{"compound": "amorphous InGaZnO_x (In/Ga/Zn molar ratio 3/2/1)", "system": "O atom (bonded to 2 Ga and 1 Zn; 3.09 Å from the defect) at an O vacancy (charge +2; the missing O was bonded to 1 In and 2 Ga; nearest metals In at 1.9 Å, Ga at 2.2 Å, Ga at 2.7 Å, Ga at 3.4 Å and Ga at 3.5 Å)", "method": "r²SCAN", "remark": "not checked against measurements; a learned potential made the glass; includes a lasting rearrangement of the glass; without the cell's charged background, about 0.2 eV higher per unit of positive charge; with the core hole its sign may differ", "O 1s binding energy shift without final-state effects, relative to the O average in the defect-free film [eV]": 0.14, "initial-state chemical shift of the O 1s XPS binding energy from the same atom's defect-free value [eV]": 0.08}
{"compound": "amorphous indium gallium oxide with an atomic In:Ga ratio of 1:1", "system": "O atom (neighbours In at 2.07 Å (which has 6 O), In at 2.16 Å (6 O), In at 2.19 Å (5 O), In at 2.21 Å (5 O)), defect-free, quenched sample 7", "method": "r²SCAN", "remark": "not checked against measurements; a learned potential made the glass", "O 1s binding energy shift without final-state effects, relative to the O average in the defect-free film [eV]": 0.33}
{"compound": "amorphous InGaZnO_x (In/Ga/Zn molar ratio 1/2/1)", "system": "O atom (bonded to 2 Ga and 1 Zn; 3.73 Å from the defect) at interstitial H (charge -1; as a hydroxyl; nearest metals Ga at 2.4 Å, Ga at 2.4 Å, In at 2.8 Å, Ga at 2.9 Å and Ga at 3.0 Å)", "method": "r²SCAN", "remark": "not checked against measurements; a learned potential made the glass; it may ionize in a larger cell; metals trap two of the electrons, and in HSE06 such forms are almost never as stable as charge +1; includes a lasting rearrangement of the glass; without the cell's charged background, about 0.2 eV higher per unit of positive charge; with the core hole its sign may differ", "O 1s binding energy shift without final-state effects, relative to the O average in the defect-free film [eV]": 0.38, "initial-state chemical shift of the O 1s XPS binding energy from the same atom's defect-free value [eV]": 0.05}
{"compound": "amorphous gallium zinc oxide with an atomic Ga:Zn ratio of 1:1", "system": "O atom (bonded to 2 Ga and 1 Zn; 2.83 Å from the defect) at an O vacancy holding one H (charge -1; as H on metal; the missing O was bonded to 1 Ga and 2 Zn; nearest metals Zn at 1.5 Å, Zn at 2.1 Å, Ga at 2.7 Å, Ga at 2.9 Å and Ga at 3.4 Å)", "method": "r²SCAN", "remark": "not checked against measurements; a learned potential made the glass; metals trap two of the electrons; without the cell's charged background, about 0.2 eV higher per unit of positive charge; with the core hole its sign may differ", "O 1s binding energy shift without final-state effects, relative to the O average in the defect-free film [eV]": -0.46, "initial-state chemical shift of the O 1s XPS binding energy from the same atom's defect-free value [eV]": -0.43}
{"compound": "amorphous indium gallium oxide with an atomic In:Ga ratio of 1:2", "system": "O atom (neighbours Ga at 1.84 Å (which has 4 O), Ga at 1.92 Å (3 O), In at 2.11 Å (5 O); 2.52 Å from the defect) at an O vacancy holding one H (charge -1; as H on metal; the missing O was bonded to 1 In and 2 Ga; nearest metals Ga at 1.8 Å, In at 2.1 Å, Ga at 2.4 Å, In at 3.0 Å and Ga at 3.6 Å)", "method": "r²SCAN", "remark": "not checked against measurements; a learned potential made the glass; it may ionize in a larger cell; metals trap two of the electrons, and in HSE06 such forms are almost never as stable as charge +1; without the cell's charged background, about 0.2 eV higher per unit of positive charge; with the core hole its sign may differ", "O 1s binding energy shift without final-state effects, relative to the O average in the defect-free film [eV]": 0.58, "initial-state chemical shift of the O 1s XPS binding energy from the same atom's defect-free value [eV]": 0.47}
{"compound": "amorphous indium zinc oxide with an atomic In:Zn ratio of 1:5", "system": "O atom (bonded to 2 In and 2 Zn; 2.81 Å from the defect) at an O vacancy holding one H (charge +1; as H on metal; the missing O was bonded to 2 In and 2 Zn; nearest metals Zn at 1.9 Å, In at 2.2 Å, In at 2.4 Å, Zn at 2.7 Å and Zn at 3.6 Å)", "method": "r²SCAN", "remark": "not checked against measurements; a learned potential made the glass; without the cell's charged background, about 0.2 eV higher per unit of positive charge; with the core hole its sign may differ", "O 1s binding energy shift without final-state effects, relative to the O average in the defect-free film [eV]": -0.16, "initial-state chemical shift of the O 1s XPS binding energy from the same atom's defect-free value [eV]": 0.02}
{"compound": "amorphous indium zinc oxide with an atomic In:Zn ratio of 2:1", "system": "O atom (bonded to 3 In and 1 Zn; 3.39 Å from the defect) at interstitial H (charge -1; as H on metal; nearest metals Zn at 1.7 Å, In at 1.9 Å, In at 2.7 Å, In at 3.1 Å and In at 3.2 Å)", "method": "r²SCAN", "remark": "not checked against measurements; a learned potential made the glass; usually not the lowest form at this charge; without the cell's charged background, about 0.2 eV higher per unit of positive charge; with the core hole its sign may differ", "O 1s binding energy shift without final-state effects, relative to the O average in the defect-free film [eV]": -0.53, "initial-state chemical shift of the O 1s XPS binding energy from the same atom's defect-free value [eV]": -0.26}
{"compound": "amorphous InGaZnO_x (In/Ga/Zn molar ratio 3/1/1)", "system": "O atom (bonded to 1 In, 1 Ga and 1 Zn; 3.83 Å from the defect) at an O vacancy holding two H (charge +2; as one H on metal and a hydroxyl; the missing O was bonded to 2 In and 1 Ga; nearest metals Ga at 1.7 Å, In at 2.3 Å, In at 2.9 Å, In at 3.3 Å and Zn at 3.4 Å)", "method": "r²SCAN", "remark": "not checked against measurements; a learned potential made the glass; includes a lasting rearrangement of the glass; without the cell's charged background, about 0.2 eV higher per unit of positive charge; with the core hole its sign may differ", "O 1s binding energy shift without final-state effects, relative to the O average in the defect-free film [eV]": 0.18, "initial-state chemical shift of the O 1s XPS binding energy from the same atom's defect-free value [eV]": 0.17}
{"compound": "amorphous InGaZnO_x (In/Ga/Zn molar ratio 1/4/1)", "system": "O atom (bonded to 1 Ga and 2 Zn; to 2 Ga and 2 Zn without the defect; 2.89 Å from the defect) at interstitial H (charge -1; as a hydroxyl; nearest metals Ga at 2.2 Å, Ga at 2.7 Å, Ga at 2.7 Å, Ga at 2.8 Å and In at 3.0 Å)", "method": "r²SCAN", "remark": "not checked against measurements; a learned potential made the glass; metals trap two of the electrons, and in HSE06 such forms are almost never as stable as charge +1; includes a lasting rearrangement of the glass; without the cell's charged background, about 0.2 eV higher per unit of positive charge; with the core hole its sign may differ", "O 1s binding energy shift without final-state effects, relative to the O average in the defect-free film [eV]": -0.57, "initial-state chemical shift of the O 1s XPS binding energy from the same atom's defect-free value [eV]": -0.33}
{"compound": "amorphous In-Ga oxide (In:Ga = 3:1)", "system": "O atom (of a hydroxyl; neighbours In at 2.29 Å (which has 6 O), In at 2.40 Å (6 O), In at 2.44 Å (6 O); H at 0.981 Å; 0.98 Å from the defect) at interstitial H (charge +1; as a hydroxyl; nearest metals In at 2.5 Å, In at 2.7 Å, In at 2.9 Å, In at 3.2 Å and In at 3.3 Å)", "method": "r²SCAN", "remark": "not checked against measurements; a learned potential made the glass; without the cell's charged background, about 0.2 eV higher per unit of positive charge; with the core hole its sign may differ", "O 1s binding energy shift without final-state effects, relative to the O average in the defect-free film [eV]": 0.78, "initial-state chemical shift of the O 1s XPS binding energy from the same atom's defect-free value [eV]": 0.85}
{"compound": "amorphous InGaZnO_x (In/Ga/Zn molar ratio 2/1/2)", "system": "O atom (bonded to 1 In, 1 Ga and 1 Zn; to 2 In, 1 Ga and 1 Zn without the defect; 3.19 Å from the defect) at an O vacancy (charge +2; the missing O was bonded to 2 In and 1 Zn; nearest metals In at 2.2 Å, In at 2.3 Å, Zn at 2.5 Å, Zn at 2.9 Å and Ga at 3.5 Å)", "method": "r²SCAN", "remark": "not checked against measurements; a learned potential made the glass; without the cell's charged background, about 0.2 eV higher per unit of positive charge; with the core hole its sign may differ", "O 1s binding energy shift without final-state effects, relative to the O average in the defect-free film [eV]": -0.14, "initial-state chemical shift of the O 1s XPS binding energy from the same atom's defect-free value [eV]": 0.34}
{"compound": "amorphous indium zinc oxide with an atomic In:Zn ratio of 5:1", "system": "O atom (bonded to 4 In; to 3 In without the defect; 2.83 Å from the defect) at an O vacancy with one H 2.8 Å away (charge -1; as H on metal; the missing O was bonded to 3 In; the metals nearest to the vacant site are In at 1.5 Å, In at 1.9 Å, In at 2.3 Å, In at 2.8 Å and In at 3.4 Å)", "method": "r²SCAN", "remark": "not checked against measurements; a learned potential made the glass; metals trap two of the electrons, and in HSE06 such forms are almost never as stable as charge +1; without the cell's charged background, about 0.2 eV higher per unit of positive charge; with the core hole its sign may differ", "O 1s binding energy shift without final-state effects, relative to the O average in the defect-free film [eV]": 0.26, "initial-state chemical shift of the O 1s XPS binding energy from the same atom's defect-free value [eV]": 0.45}
{"compound": "amorphous InGaZnO4 (a-InGaZnO4)", "system": "O atom (bonded to 3 Ga; 3.34 Å from the defect) at interstitial H (charge -1; as a hydroxyl; nearest metals Ga at 2.6 Å, Ga at 2.7 Å, In at 2.9 Å, Ga at 3.0 Å and Ga at 3.4 Å)", "method": "r²SCAN", "remark": "not checked against measurements; a learned potential made the glass; metals trap two of the electrons, and in HSE06 such forms are almost never as stable as charge +1; includes a lasting rearrangement of the glass; without the cell's charged background, about 0.2 eV higher per unit of positive charge; with the core hole its sign may differ", "O 1s binding energy shift without final-state effects, relative to the O average in the defect-free film [eV]": 0.33, "initial-state chemical shift of the O 1s XPS binding energy from the same atom's defect-free value [eV]": 0.28}
{"compound": "amorphous gallium zinc oxide with an atomic Ga:Zn ratio of 2:1", "system": "O atom (bonded to 2 Ga and 1 Zn; 2.84 Å from the defect) at an O vacancy with two H 3.4 and 5.8 Å away (charge +2; as one H on metal and a hydroxyl; the missing O was bonded to 2 Ga and 1 Zn; the metals nearest to the vacant site are Ga at 1.7 Å, Ga at 2.0 Å, Zn at 2.2 Å, Ga at 3.3 Å and Zn at 3.4 Å)", "method": "r²SCAN", "remark": "not checked against measurements; a learned potential made the glass; includes a lasting rearrangement of the glass; without the cell's charged background, about 0.2 eV higher per unit of positive charge; with the core hole its sign may differ", "O 1s binding energy shift without final-state effects, relative to the O average in the defect-free film [eV]": 0.31, "initial-state chemical shift of the O 1s XPS binding energy from the same atom's defect-free value [eV]": 0.10}
{"compound": "amorphous In-Ga-Zn oxide (In:Ga:Zn = 2:3:1)", "system": "O atom (bonded to 2 Ga and 1 Zn; to 2 Ga without the defect; 2.48 Å from the defect) at an O vacancy with one H 4.2 Å away (charge -1; as H on metal; the missing O was bonded to 2 In and 2 Ga; the metals nearest to the vacant site are In at 1.6 Å, Zn at 1.8 Å, Ga at 1.9 Å, Ga at 3.1 Å and Ga at 3.6 Å)", "method": "r²SCAN", "remark": "not checked against measurements; a learned potential made the glass; it may ionize in a larger cell; metals trap two of the electrons, and in HSE06 such forms are almost never as stable as charge +1; without the cell's charged background, about 0.2 eV higher per unit of positive charge; with the core hole its sign may differ", "O 1s binding energy shift without final-state effects, relative to the O average in the defect-free film [eV]": 0.04, "initial-state chemical shift of the O 1s XPS binding energy from the same atom's defect-free value [eV]": 0.67}
{"compound": "amorphous InGaZnO_x (In/Ga/Zn molar ratio 1/1/4)", "system": "O atom (bonded to 1 Ga and 2 Zn; 3.16 Å from the defect) at an O vacancy (charge +2; the missing O was bonded to 2 In and 2 Zn; nearest metals Zn at 2.2 Å, Zn at 2.2 Å, Ga at 2.7 Å, In at 2.8 Å and In at 2.9 Å)", "method": "r²SCAN", "remark": "not checked against measurements; a learned potential made the glass; without the cell's charged background, about 0.2 eV higher per unit of positive charge; with the core hole its sign may differ", "O 1s binding energy shift without final-state effects, relative to the O average in the defect-free film [eV]": -0.15, "initial-state chemical shift of the O 1s XPS binding energy from the same atom's defect-free value [eV]": 0.08}